Simulation summary

According to AM05, a cadmium dopant on a titanium site (Cd_Ti) in Ti₄O₅ [I4/m] (on 1 of 16 sublattice sites) (remark: doubtful: it includes the strain energy of another functional's geometry) has a ΔE_sub of 4.73 eV.

According to r²SCAN, MgHgS2 [Cm] has a bulk modulus K of 52 GPa.

According to HSE12s, Al substituting for Ni in 2H-BaNiO3 [P63/mmc] (1 in 6) has a calculated maximum gap around the Fermi energy of 2.864 eV, a calculated highest occupied to lowest unoccupied eigenvalue gap of 0.550 eV, a net magnetic moment of the simulation cell (spin only) of 1 μB and a largest local magnetic moment (spin contribution) of 0.189 μB.

According to r²SCAN, ordered MnSi₀.₂₅Ge₀.₇₅ [R3] has a calculated energy gap of 0.00 eV.

At the r²SCAN level, TaCrMo₄C₄ [P2/m] shows a V/N of 11.5 A^3/atom.

According to HSE06, the (100) facet of CuSn₄ [P4/nbm] (6.3 Å thick) (remark: doubtful) has an E_vac − EF of 4.16 eV.

According to LDA, a tungsten dopant on a niobium site (W_Nb) in Sr₃Nb₄O₁₂ [Im3̄] (on 1 of 8 sublattice sites) has a density of states within about 0.4 eV of the Fermi energy of 0.195 states/eV per atom.

According to HSE06, the (110) surface of Zr4Al [I4/m] (9.9 Å film) (remark: doubtful: it includes the strain energy of another functional's geometry) has a surface formation energy of 2.08 J/m^2.

According to r²SCAN, the (0001) facet of alpha-hafnium metal (15.0 Å thick) has a density of states within about 0.2 eV of the Fermi energy of 1.009 states/eV per atom.

According to LDA, SrPtAl₆ [P4/mmm] has a density of states within about 0.4 eV of the Fermi energy of 0.300 states/eV per atom.

At the MACE-MPA-0 (machine-learned potential) level, PtNiCuRu [Imm2] shows a S-wave velocity of the polycrystalline material of 2.431 km/s and a Debye characteristic temperature from elastic data of 343.8 K.

According to r²SCAN, neutral antisite tin on the iridium sublattice (Sn_Ir) (5-fold site) in CaIr₂Sn₂ [P4/nmm] (vs. pure elements, 30 atoms/cell) has a defect formation enthalpy ΔHf of 1.44 eV.

At the r²SCAN level, the (110) facet of Rb₂PdF₃Br [Amm2] (5.4 Å thick) (remark: doubtful: the cells may differ in a second way, such as a distortion that only some of them made, so their differences needn't come from the stated change) shows an ionization potential (IP) of 4.97 eV.

At the r2SCAN+D4 level, an isolated sheet of AuAlClBr₃ [P1] (thickness of 2 layers) shows a calculated energy gap of 2.88 eV.

According to r2SCAN+D3(BJ), an isolated sheet of Hf₂TaSe₆ [C2/m] (thickness of 2 layers) (remark: doubtful) has an E_vac − EF of 5.00 eV.

At the r²SCAN level, a zinc dopant on an aluminum site (Zn_Al) (13-fold site) in IrAl₂ [P31m] (on 1 of 36 sublattice sites) shows a ΔE_sub of 0.84 eV.

According to LDA, an oxygen dopant on a carbon site (O_C) in dititanium carbide (Ti₂C) [I4₁/amd] (on 1 of 8 sublattice sites) (remark: doubtful: it includes the strain energy of another functional's geometry) has a ΔE_sub of -4.22 eV.

According to HISS, the (101) facet of Ti₂Ag [I4/mmm] (8.4 Å thick) has a calculated energy gap of 0.00 eV.

According to M05-2X, a neutral fluorine vacancy (V_F) in PbBiO₂F [P2₁/m] (30 atoms/cell) (remark: doubtful: a missing or small moment may come from starting with too little spin, or none) has a calculated maximum gap around the Fermi energy of 4.098 eV, a calculated highest occupied to lowest unoccupied eigenvalue gap of 0.000 eV, a net magnetic moment of the simulation cell (spin only) of 0.000 μB and a largest local magnetic moment (spin contribution) of 0.000 μB.

According to HSE06, VSiSb [P4/nmm] has a calculated energy gap of 0.00 eV.

According to r²SCAN, the (112̄0) facet of RhCoPt₂ [R3̄m] (6.7 Å thick) (remark: doubtful) has an E_vac − EF of 4.79 eV.

According to optPBE-vdW, a neutral W-on-Br antisite (site 1 of 2) in Cs2WClBr5 [I4mm] (36-atom cell) has a density of states within about 0.4 eV of the Fermi energy of 0.725 states/eV per atom.

At the LDA level, a neutral interstitial oxygen atom (Oᵢ) in Ag₆Cu₅Al [Amm2] (36 atoms/cell) shows a density of states within about 0.4 eV of the Fermi energy of 0.284 states/eV per atom.

According to r²SCAN, K₂S₂O₅ [P2₁/m] has a calculated smallest valence-to-conduction band gap at the same k-point of 3.835 eV.